Simulation summary

Ti-Nb-Al compound Ti<sub>2</sub>NbAl<sub>3</sub> (Cmmm, no. 65), (100) surface plane, 9.9 Å film / HSE06 / calculated band gap: 0.00 eV
Sc-Zr-Ru-Co compound ScZrRuCo (P4mm, no. 99), (110) surface plane, 9.0 Å film / PBEsol+DMFT / calculated band gap: 0.00 eV